r2SCAN+rVV10 run on substrate-free ZrO2 film 6 cation layers thick, cut parallel to the (001) plane of the tetragonal P42/nmc crystal, indices for (a, b, c) = (3.6, 3.6, 5.2) Å, 3 H2O(ads) per 26 Å² on each side (remark: not checked against measurements; the film left that phase as it relaxed, and what it became depends on the search; some molecules are loosely bound and turn easily; sensitive to the arrangement of H) finished: mean Bader charge of H2O bound to no cations (at the face with the lower vacuum level) = 0.00 e, avg. bond length of H2O bound to 1 cation (lower-E_vac face) = 2.45 angstrom, average Bader charge q(H2O) at sites with 1 nearest-neighbour cation on the face of lower vacuum level = 0.01 e